{"formula": "BeIn6As4Se4", "sg": "P-42m", "case": "(1 0 3) facet", "xc": "r2SCAN+rVV10", "surface energy [J/m2]": 0.67}
{"formula": "ordered CsI0.5Cl2.5", "sg": "P2_1/m", "xc": "r2SCAN meta-GGA", "density [g/cm³]": 3.25, "energy above competing phases [meV/atom]": 54, "cohesive energy [eV/atom]": 2.42}
{"formula": "molybdenum boride Mo2B", "sg": "I4/m", "case": "spin-orbit: if heavy", "xc": "r2SCAN meta-GGA", "logarithmic mean energy of the phonons that couple in r2SCAN, with any correction for spin-orbit coupling [meV]": 25.1, "London penetration depth without defects in r2SCAN, with any correction for spin-orbit coupling [nm]": 51, "coherence length without defects in r2SCAN, with any correction for spin-orbit coupling [nm]": 39, "spread of the superconducting gap over the Fermi surface in r2SCAN, with any correction for spin-orbit coupling [%]": 39, "product of λ and the phonons' mean square energy in r2SCAN, with any correction for spin-orbit coupling [meV²]": 666}
{"formula": "Cu3GeTaNb2O11", "sg": "C2/c", "xc": "r2SCAN meta-GGA", "magnetic moment [μB/atom]": 0.00}
{"formula": "Li2Ge3B12", "sg": "P42/mmc", "case": "(100) surface", "xc": "r2SCAN meta-GGA", "surface energy [J/m2]": 1.47}
{"formula": "ordered PbTe0.75S0.25", "sg": "R-3m", "case": "temperature: 600, bands: hse06, carriers: holes, doping: 19", "xc": "r2SCAN's bands fitted to HSE06's (with spin-orbit coupling)", "band gap of the bands used, in HSE06 with spin-orbit coupling [eV]": 0.18}
{"formula": "lithium indium sulfide LiInS2", "sg": "I4_1/amd", "xc": "r2SCAN meta-GGA", "formation energy [eV/atom]": -1.06}
{"formula": "pyrochlore-type WO3", "xc": "r2SCAN meta-GGA", "lowest optical vibration [cm⁻¹]": -174}
{"formula": "CuAlTe2", "sg": "I-42d", "case": "(101) surface", "xc": "r2SCAN+rVV10", "surface energy [J/m2]": 0.56}
{"formula": "zinc zirconium molybdenum nitride Zn2ZrMo4N8", "sg": "P2/m", "xc": "r2SCAN meta-GGA", "shear modulus [GPa]": 138, "Young's modulus [GPa]": 353}
{"formula": "tungsten rhenium boride W2Re4B3", "sg": "Ima2", "xc": "r2SCAN+rVV10", "volume [Å³/atom]": 11.7}
{"formula": "thulium copper telluride TmCuTe2", "sg": "P2/m", "xc": "r2SCAN meta-GGA", "bulk modulus [GPa]": 48}